1. amorphous Si3N4 surface terminated with 4.3 NH2 and 4.3 NH per nm², etch step (*N)SiF3 + HF(g) + NH3(g) → *NH + NH3(g) + SiF4(g) (HF breaking the last Si-N back bond, with NH3 as the proton's relay; once the site has reacted with 2 HF), Si center with bond distances of 1.57, 1.58 and 1.59 Å to F and 1.68 Å to N before reaction, 1.68 Å bond cleaved, 1.16 nm² simulation cell: r2SCAN+rVV10 (remark: its edge-sharing tetrahedra may be unusually reactive; one patch of a glass that a learned potential made; one site of one small amorphous model; the reference surface relaxed to a lower form; the surface is metastable, as it has a lower form) zero-point correction ΔE_ZPE to the energy of reaction from isolated reactants to isolated products 0.09 eV
2. fluorine-covered α-cristobalite SiO2(101) at 4.9 F atoms/nm², etch step (*O)SiF3 + HF(g) + NH3(g) → *OH + NH3(g) + SiF4(g) (HF breaking the last Si-O back bond, with NH3 as the proton's relay; once the site has reacted with 2 HF), computational cell spanning 1.63 nm² in the surface plane: r2SCAN+rVV10 zero-point correction ΔE_ZPE to the energy of reaction from isolated reactants to isolated products 0.08 eV